Simulation summary

At the r2SCAN on r2SCAN+rVV10 geometries level, a free-standing (001) film of 4 cation layers cut from tetragonal (P42/nmc) ZrO2 (indexed on a 3.6 × 3.6 × 5.2 Å cell, with 2 × (O replaced by 2 F) on each face per 26 Å² cell) (remark: not checked against measurements) shows an energy of the crystal that it was cut from relative to the bulk monoclinic (P21/c) phase of 79.8 meV per cation.